Computed values

crystal  symmetry  case  method  remark  result  experiment
cubic Co1 In1 Mn2  F-43m, cubic  -  PBEsol+DMFT  not the ground state  largest lasting moment of a d shell in the paramagnet 3.591 μB; largest instantaneous moment of a d shell 3.740 μB  -
rhombohedral C1 Hf2 In1  R3m, rhombohedral  -  hybrid DFT (HSE06)  -  volume 18 Å³/atom  -
tetragonal Li1 N1 Sr1  I4mm, tetragonal  -  PET-OMAD-S+D3(BJ) (machine-learned potential)  -  lowest optical phonon at the zone centre (negative if imaginary) -121.2 cm⁻¹  -
cubic Hf3N4  I-43d  +3% uniaxial strain along [110]  hybrid DFT (HSE06)  -  calculated band gap 1.9 eV  unstrained Hf3N4 (cubic Th3P4 type, I-43d): band gap 1.8 eV (nearly direct; spectroscopy combined with theory, soft X-ray spectroscopy)
rhombohedral Rb4 Sb2 Zn1  R-3m, rhombohedral  same cell size and shape as K₄ZnSb₂  DFT (PBEsol)  -  calculated band gap 1.0 eV  -
ilmenite LiNbO₃  -  -  G0W0+BSE  -  binding energy of the lowest direct exciton 1.190 eV; energy of the lowest bright exciton 4.771 eV; refractive index at 589 nm with excitons 2.113  LiNbO3 (R3c): refractive index 2.31 (average index)
La3BiO3  C2/m  -  DFT (PBEsol)  without LO-TO splitting  highest zone-center phonon frequency 457 cm-1  -
orthorhombic Pd1 Pt1 Si2 Ti2  Pmn2₁, orthorhombic  -  MACE-MPA-0 (machine-learned potential)  -  shear modulus (Hill average) 83.44 GPa; Young's modulus (Hill average) 216.5 GPa; Poisson's ratio (Hill average) 0.297; longitudinal speed of sound in a polycrystal 5.869 km/s; transverse speed of sound in a polycrystal 3.152 km/s; elastic Debye temperature 425.4 K  -
triclinic Cu4 S3 Se5 Si2 Zn2  P1, triclinic  +4.5% shear deformation between [001] and [100]  DFT (PBEsol)  without LO-TO splitting  highest zone-center phonon frequency 471 cm-1  -
cubic In1 O1 Sr3  Pm-3m, cubic  (001) in-plane biaxial strain of +1%  HSE03  without LO-TO splitting  highest zone-center phonon frequency 237 cm-1  -
Cs2NiF5  P4/mmm  -2.4% uniaxial strain along [001]  hybrid DFT (HSE06)  -  volume 21 Å³/atom  -
delta-AuSn  P6₃/mmc, hexagonal  (0001) in-plane biaxial strain of -1.2%  DFT (r2SCAN)  -  strain normal to the (0001) plane 0.881 %  -
monoclinic Au1 Ge1 O5 Ta1  C2/c, monoclinic  -  MACE-MPA-0 (machine-learned potential)  -  formation energy -1.9 eV/atom  -
monoclinic Nb2 W1  C2/m, monoclinic  -  DFT (r2SCAN)  -  density of states within about 0.4 eV of the Fermi level 0.940 states/eV per atom  -
hexagonal As1 C2 Hf4 In1  P-6m2, hexagonal  -  DFT (r2SCAN)  -  formation energy -1.0 eV/atom  -
cubic Cu1 Hf2 Mo1  Fm-3m, cubic  same cell size and shape as Hf₂MoPd  v2-sregTM  -  density of states within about 0.2 eV of the Fermi level 0.711 states/eV per atom; mean Fermi velocity 4.033 10⁵ m/s  -